Compound; System; Functional; Remark; Thermodynamically stable charge state with EF at the valence band maximum of amorphous InGaZnO4 [e]; Equilibrium charge state at EF = EC in a-InGaZnO4 [e]
Al-site Zn near the a-Al2O3/a-InGaZnO4 interface; d = 2.0 Å from interface 2 into a-Al2O3, local coordination 4 × O; hybrid DFT (HSE06); "one site in one model; shallow levels aren't counted"; 1; -1
V_O–F complex near the a-SiO2/a-InGaZnO4 interface; within non-crystalline SiO2, 0.1 Å from interface no. 2; TASK; "one site in one model; shallow levels aren't counted"; 1; -1